Simulation summary

Compound	Space group	Method	Result	experimental value
Be2AlGe2N5	#20	r2SCAN	theoretical least direct gap 3.80 eV	-
Ge3O5	Pbca	r2SCAN	theoretical least direct gap 2.47 eV	-
NaScGeS4	#62	HSE06	theoretical least direct gap 2.60 eV	-
BTe2O4F3	Pc	HSE06+D3	theoretical least direct gap 5.08 eV; density 4.51 g/cm³; energy above competing phases 13 meV/atom	-
Gd3Al5O12 garnet	-	HSE06	theoretical least direct gap 5.99 eV	optical gap = 5.87 eV (garnet, UV/vis absorption)
Mg4Si2O7(OH)2·H2O	#8	HSE06	theoretical least direct gap 6.48 eV	-
HT-clinoenstatite MgSiO3	-	HSE06	theoretical least direct gap 6.73 eV	MgSiO3 (enstatite, Pbca): band gap = 8.8 eV (300 K, normal-incidence specular reflectance)
CuFe2GeC2O4F12	P-1	HSE06	theoretical least direct gap 4.39 eV	-